Simulation summary

formula & symmetry & system & functional & calculated band gap [eV] & measured \\
\hline
Fe$_{3}$Zr$_{2}$Si & #194 & - & HISS & 0.00 & - \\
MnCd$_{3}$S$_{2}$Se$_{2}$ & #12 & - & vdW-DF2 & 0.00 & - \\
Zn$_{6}$Ti$_{2}$Sc(10$\bar{1}$0) slab & #191 & d$_{slab}$ = 19.1 Å & hybrid DFT (HSE06) & 0.00 & - \\
Ni$_{2}$FeMn$_{2}$ & #12 & - & DFT-PBEsol & 0.00 & - \\
AuTaHf & #129 & - & DFT-PBEsol & 0.00 & - \\
As$_{2}$SSe$_{2}$ & #12 & - & PBE0 & 1.46 & As2SSe2 (amorphous): optical gap 1.62 eV (298 K, glass; edge at 15% transmission, 0.178 cm thick (absorption about 8 cm-1), optical transmission) \\
ZnPt$_{2}$ScLa(100) slab & #119 & d$_{slab}$ = 6.1 Å & hybrid DFT (HSE06) & 0.00 & - \\
Y$_{2}$La$_{3}$ & #166 & - & HSEsol & 0.00 & - \\
AgBa$_{5}$(101) slab & #123 & d$_{slab}$ = 8.1 Å & hybrid DFT (HSE06) & 0.00 & - \\
Al$_{5}$PdCo$_{4}$(110) slab & #123 & d$_{slab}$ = 7.9 Å & HISS & 0.00 & - \\
YAuCuSi2 & I-4m2 & (100) surface, 12.1 Å film & HSEsol & 0.00 & - \\
CuSbS & #62 & - & DFT-PBEsol & 0.00 & - \\